Computed values

With DD-RSH-CAM, we obtain for Na on Zr's site in ZrO2 (space group Pca21) an off-centre displacement of the Na atom at charge +1 of 0.25 Å.